Simulation summary

Q: What does PBEsol0 give for Mg5ZnSSe2Te3 in Pm, no. 6 (remark: doubtful: it includes the strain energy of another functional's geometry)?
A: The enthalpy of mixing ΔH_mix from the Pm end members Zn6SSe2Te3 and Mg6SSe2Te3 is 17.59 meV per atom.